- mono-Cl-terminated Si(100)-(2×1) (one Cl bonded to each dimer atom), etch step (*Ge)(*Si)SiCl2 + HCl(g) → (*Si)SiCl3 + *GeH (HCl breaking the Si-Ge back bond; once the site has reacted with 1 Cl2; Ge in place of one of the site's Si neighbours), 1.18 nm² slab cell: transition-state theory on r2SCAN+rVV10 (remark: this method missed its lab check on barriers; includes the strain of a crowded layer) log10 of the rate per empty site in s⁻¹ for gas-phase reactant at 1 Torr crossing the barrier at 25 °C -18.8, log10 of the rate per empty site in s⁻¹ for gas-phase reactant at 1 Torr crossing the barrier at 250 °C -9.6, log10 of the rate per empty site in s⁻¹ for gas-phase reactant at 1 Torr crossing the barrier at 600 °C -4.5, log10(k/s⁻¹) from the adsorbed state at 25 °C -11.5
- α-cristobalite SiO2(101) with 4.9 single silanols per nm², reaction O-MoOCl3* + H2O → O-MoCl3(OH)2* (addition across a double bond; following O-H* + MoOCl4 → O-MoOCl3* + HCl; the grafted Mo is bonded to one O of the surface), 1.63 nm² cell: transition-state theory on RPBE//r2SCAN+rVV10 (remark: not checked against measurements; a higher saddle may lie on the way) base-10 logarithm of the per-site rate (s⁻¹, per free site) of barrier crossing from the gas at 1 Torr and 100 °C -13.6, base-10 logarithm of the per-site rate (s⁻¹, per free site) of barrier crossing from the gas at 1 Torr and 200 °C -10.4, base-10 logarithm of the per-site rate (s⁻¹, per free site) of barrier crossing from the gas at 1 Torr and 300 °C -8.3, base-10 logarithm of the per-site rate (s⁻¹, per free site) of barrier crossing from the gas at 1 Torr and 400 °C -6.8, log10(k/s⁻¹) from the adsorbed state at 100 °C -8.0, log10(k/s⁻¹) from the adsorbed state at 200 °C -3.7